{"compound": "Hf2Se3S", "space_group": "#164", "method": "DFT-PBE", "remark": "doubtful: it includes the strain energy of another functional's geometry", "ΔHf [eV/atom]": -1.4}